Calculated properties

gaseous AsH, name: arsenic monohydride by binary-encounter-Bethe (BEB) theory on Hartree-Fock orbitals with an ωB97M-V threshold (remark: this method missed its lab check) -> total electron ionization (EI) cross-section maximum 4.82 Å²
a-InGaZnO (In:Ga:Zn = 2:3:1), Zn atom (bonded to 4 O; 2.68 Å from the defect) at an O vacancy (charge 0; the missing O was bonded to 2 Ga and 1 Zn; nearest metals Ga at 1.6 Å, Ga at 1.7 Å, Zn at 2.7 Å, Ga at 3.4 Å and Zn at 3.5 Å) by HSE06 on r2SCAN geometries (remark: such values missed their lab check; a learned potential made the glass; the sign means little, as η is near 1) -> C_Q(⁶⁷Zn) -22.4 MHz
non-crystalline In-Zn oxide of metal composition In:Zn = 1:1, O atom (neighbours Zn at 1.93 Å (which has 4 O), Zn at 1.97 Å (3 O), In at 2.21 Å (5 O), In at 2.49 Å (5 O); 2.77 Å from the defect) at an O vacancy with one H 2.2 Å away (charge -1; as H on metal; the missing O was bonded to 2 In and 1 Zn; the metals nearest to the vacant site are In at 1.6 Å, In at 1.8 Å, Zn at 2.3 Å, In at 3.2 Å and In at 3.3 Å) by r2SCAN ΔSCF (remark: not checked against measurements; a learned potential made the glass; the structure isn't a minimum in HSE06; it may ionize in a larger cell; metals trap two of the electrons, and in HSE06 such forms are almost never as stable as charge +1; without the cell's charged background, about 0.2 eV higher per unit of positive charge) -> E$_B$(O 1s) − ⟨E$_B$(O 1s, defect-free film)⟩ 0.07 eV
wurtzite-phase Al$_{0.67}$Sc$_{0.33}$N(0001) layer between two rhodium (111) contacts held at the same potential, 8 cation planes thick, ordered alloy with zigzag chains of the rarer cation, fcc Rh strained to fit the film, abrupt single-domain model, polarized from bottom to top, with one N moved from the film's outermost layer into the electrode at the bottom interface, one per 83 Å², neutral cell, planes counted from the interface that the polarization points away from by r2SCAN+rVV10 (remark: not checked against measurements) -> avg. cation Bader charge, cation plane no. 1 2.17 e, avg. cation Bader charge, cation plane no. 2 2.23 e, avg. cation Bader charge, cation plane no. 3 2.23 e, avg. cation Bader charge, cation plane no. 4 2.23 e, avg. cation Bader charge, cation plane no. 5 2.23 e, avg. cation Bader charge, cation plane no. 6 2.23 e
h-BN [P63/mmc], Mg on B's site next to a vacancy of N, at the measured lattice, charge -2, atom: B with 2 N at 1.49 to 1.62 Å and 1 B at 1.86 Å, 1.2 Å from the defect by r2SCAN ΔSCF (remark: such values missed their lab check, which had only other elements) -> ΔBE(B 1s) vs. defect-free bulk -3.76 eV, initial-state B 1s binding-energy shift with respect to the pristine crystal -2.29 eV, final-state contribution to the B 1s core-level shift relative to the perfect crystal -1.47 eV
magnesium-doped wurtzite BeO (4.17% of cation sites), cell relaxed to zero stress, single Be$_{46}$Mg$_2$O$_{48}$ SQS, all units switched together via the layered hexagonal phase by LDA (remark: the same calculation in r2SCAN+rVV10 missed its lab check; real films switch at far lower fields) -> forward intrinsic coercive field (maximum-slope estimate from the switching path) 47.6 MV/cm, intrinsic coercive field from the maximum slope of the switching path, backward 47.5 MV/cm
layer of Si adatoms on the (100) surface of Ir, slab area 1.19 × 10⁻¹⁴ cm² per cell by rev-vdW-DF2 -> electron work function at a surface coverage of 6.7 nm⁻² 4.82 eV, adsorbate Bader charge, averaged over the adlayer, at 6.7 adsorbates/nm² 0.90 e, electron work function at a surface coverage of 10.1 nm⁻² 5.05 eV, adsorbate Bader charge, averaged over the adlayer, at 10.1 adsorbates/nm² 0.71 e, electron work function at a surface coverage of 16.8 nm⁻² 4.64 eV, adsorbate Bader charge, averaged over the adlayer, at 16.8 adsorbates/nm² 0.58 e
additional tin atom in the amorphous LaAlO$_3$ matrix, q = +2 e, averaged over the simulation cells by DD-PBE0 on r2SCAN geometries (remark: not checked against measurements; a learned potential made the glass; a lower path may be missing) -> effective migration barrier over 10 Å, measured from the lowest site 3.12 eV
Ge(100)-(2×1) with 0.5 ML SH and 0.5 ML H (one of each on every dimer, SH all on one side of the row), band of the antisymmetric Hf-Cl stretch of Cl bonded to Hf (one mode per cell) at the reacting site after the step S-H* + HfCl4 → S-HfCl3* + HCl, computational cell 1.3 nm² in area by GGA-PBEsol (remark: not checked against measurements; the product may have lower forms) -> IR intensity per cell with the field normal to the surface 1.9 km/mol
holmium-doped Hf$_{0.5}$Zr$_{0.5}$O$_2$ in the polar Pca2_1 phase, Ho on 18.8% of cation sites with compensating V_O on 4.69% of O sites, stress-free, Hf$_{13}$Zr$_{13}$Ho$_6$O$_{61}$ SQS supercell, one configuration by r2SCAN+rVV10 (remark: the polar phase is strongly distorted; a more distorted form of the stress-free polar phase is lower) -> density 8.249 g/cm3, effective frequency of the polar phonons 262 cm^-1
a-InGaZnO (In:Ga:Zn = 1:2:1), O atom (bonded to 3 In and 1 Ga; 3.09 Å from the defect) at an O vacancy holding one H (charge +1; as H on metal; the missing O was bonded to 1 In and 2 Zn; nearest metals Zn at 1.9 Å, In at 1.9 Å, Zn at 1.9 Å, Ga at 3.5 Å and Ga at 3.7 Å) by r²SCAN (remark: such values missed their lab check; a learned potential made the glass; includes a lasting rearrangement of the glass) -> nuclear quadrupole coupling constant C_Q of ¹⁷O 2.41 MHz, quadrupolar asymmetry 0.64
oxygen dangling bond (two hafnium neighbors) with added hydrogen close to the interface of amorphous HfO$_2$ on single-layer MoS$_2$, at a depth of 1.5 Å in amorphous HfO$_2$ from interface 2 by HISS (remark: one site in one model; a lower structure may be missing; not checked against measurements) -> energy required to remove the H atom to a free neutral atom at fixed defect charge 0 5.12 eV, E$_{bind}$ (free H atom reference, >0 = bound), E$_F$ = E$_{VBM}$ of single-layer MoS$_2$ 4.49 eV, E$_b$ relative to an isolated H atom (positive if bound), E$_F$ at midgap of monolayer MoS$_2$ 4.69 eV, binding energy (positive if bound) relative to a free H atom, Fermi level at the CBM of monolayer MoS$_2$ 3.62 eV
molybdenum (Mo) [Im$\bar{3}$m], Ti-S pair (Ti on Mo's site and S on Mo's site), cell with 108 lattice sites, actual separation 4.30 Å, nominal site separation 4.46 Å, 2 mutual host neighbours by r²SCAN -> minimum S-Mo distance 2.59 Å, displacement of S from the ideal lattice site 0.22 Å
cubic yttrium sesquioxide [Ia$\bar{3}$], substitutional germanium impurity at the yttrium site next to a substitutional fluorine impurity at the oxygen site (Ge$_\text{Y}$–F$_\text{O}$), charge q = 0, host site Y (CN 6, d(Y–O) = 2.28 Å) by r²SCAN (remark: such values missed their lab check) -> O 1s BE shift vs. defect-free bulk in the initial-state approximation (single atom 3.7 Å from the defect centre, higher-valued of 2 environments at this distance) -0.01 eV
InAl$_3$P$_4$ [P$\bar{4}$3m], molybdenum interstitial (Mo$_\text{i}$), ordered phase of the alloy by HSE -> closest molybdenum–phosphorus distance, charge state +3 2.64 Å, closest molybdenum–aluminum distance, charge state +2 2.56 Å, closest molybdenum–aluminum distance, charge state +1 2.54 Å, closest molybdenum–aluminum distance, charge state 0 2.52 Å
diamond cubic elemental silicon [Fd$\bar{3}$m], substitutional tellurium atom next to a substitutional tin atom (Te$_\text{Si}$–Sn$_\text{Si}$), M$_{tot}$ = 1 μ_B at q = +1, M$_{tot}$ = 0 μ_B at q = 0 by r²SCAN (remark: depends on the cell's size; this method missed its lab check) -> charge-state transition level (0/1+) referenced to the VBM 0.69 eV, charge-state transition level (0/1+) under the CBM 0.09 eV